DFT results

1. rhombohedral Cs4Rb4AuTl6In5 [R-3, no. 148]: DFT-r2SCAN electronic contribution to the dielectric constant from r2SCAN 10.51
2. rhombohedral BaWCu2 [R-3m, no. 166]: DFT-r2SCAN crystal density 7.95 g/cm^3, energy above the convex hull of competing phases 592 meV/atom, energy of cohesion 3.88 eV/atom, density of states at the Fermi energy 0.50 per eV per atom